r2SCAN+U gives the (001) surface of K2Co(HPO3)2·2H2O (space group No. 12) (top layer H, then O, from the bulk band edges) an electron affinity of 1.68 eV.
hybrid DFT (HSE06) gives the (001) surface of Ag3CuIn4Te8 (space group P-4) (ending in half a plane of Te over AgIn, 2 Te and CuIn, from the bulk band edges) an electron affinity of 3.84 eV.